orthorhombic NbVN₂ (niobium vanadium nitride) in Pmc2₁ by PBEsol → lowest ω_opt(Γ) (< 0 if imaginary) 245.0 1/cm
rhombohedral ordered Cd₀.₂Zn₀.₈O in R3m, +1% biaxial strain in the (0001) plane by HSE06 → lowest ω_opt(Γ) (< 0 if imaginary) 43.71 1/cm